{"compound": "Rh_5 cluster on the clean TaC(100) surface", "system": "prior to any reaction with the substrate", "method": "RPBE", "remark": "the same calculation in r2SCAN+rVV10 missed its lab check; a larger cell may hold a lower, longer shape", "energy of the heaped or upright form less the flat-lying form [eV]": 0.03}
{"compound": "Al2SiO5 on GaN(0001)", "system": "Al atom (bonded to 4 O at 1.70 to 1.82 Å; 3.0 Å into the amorphous Al2SiO5 from the interface at the Ga face (0001) of GaN) in a stack", "method": "PBEsol ΔSCF on HSE06 geometries", "remark": "atoms' shifts narrowly missed their lab check; one small model of the interface; the frozen core made Al's shifts 12% off in test molecules", "Al 2p core-level shift with respect to the mean binding energy in the a-Al₂SiO₅ interior [eV]": -1.11, "initial-state Al 2p CLS (vs. a-Al₂SiO₅ interior average) [eV]": -1.13, "ΔBE(Al 2p) from final-state screening (vs. a-Al₂SiO₅ interior average) [eV]": 0.02}
{"compound": "zinc-blende SiGe", "space_group": "F-43m", "system": "P on Ge's site next to a vacancy of Si, an ordered alloy, charge -1, spin 1, about C3v symmetry, nucleus: P with 3 Si at 2.30 Å, part of the defect, 3.72 Å from the atom with the most spin", "method": "PBEsol on HSE06 geometries", "remark": "the ground state is unsure; the isotropic part lacks core polarization; in a test radical the isotropic part was over 25% off the all-electron value", "isotropic component of the phosphorus-31 hyperfine tensor [MHz]": -7.13, "b(³¹P) (A∥ = a + 2b) [MHz]": -0.46}
{"compound": "one V atom on free-standing pristine monolayer 1H-MoTe2", "system": "at its deepest site", "method": "r2SCAN+rVV10", "perpendicular distance from the mid-plane of the sheet [angstrom]": 0.00, "net atomic charge of V from Bader analysis [e]": 0.92, "Hirshfeld atomic spin moment, V [μ_B]": 0.45, "total spin moment of the cell [μ_B]": 1, "minimum V–Mo distance [angstrom]": 2.43, "minimum V–Te distance [angstrom]": 2.70}
{"compound": "Ti + Ag system (two neutral atoms in free space)", "system": "lowest state found, impact parameter b = 0, vs. Ecm", "method": "scalar-relativistic LDA", "remark": "not checked against measurements", "minimum internuclear distance at a collision energy of 1000 eV [angstrom]": 0.597, "minimum internuclear distance at a collision energy of 3000 eV [angstrom]": 0.4118}
{"compound": "the aqueous conversion of [RuF(OH)2(H2O)3]⁺ (octahedral, triplet) to [RuF(OH)2(H2O)3]⁺ (octahedral, singlet)", "method": "r2SCAN-D4/SMD//B3LYP-D4 with no outer waters", "remark": "not checked against measurements", "standard Gibbs free energy change at 25 °C [kJ/mol]": 26.4}
{"compound": "Al(CH₃)I₂ adsorbed on the Al/Sc-terminated Al₃Sc(111) surface", "method": "RPBE//rev-vdW-DF2", "remark": "the same calculation in rev-vdW-DF2 missed its lab check", "Ead (negative = bound) [eV]": -1.12, "formation energy ΔEf with respect to solid aluminum and gaseous CH₄, HI and H₂ [eV]": -2.36}
{"compound": "isolated Mo adatom on Ta(110) whose top layer contains Zn at a fraction of 1/4", "method": "r2SCAN+rVV10", "remark": "this method missed its lab check on metal adatoms; the added element's arrangement is assumed", "adatom adsorption energy, E_ads = E(slab+atom) − E(slab) − E(atom) [eV]": -4.765}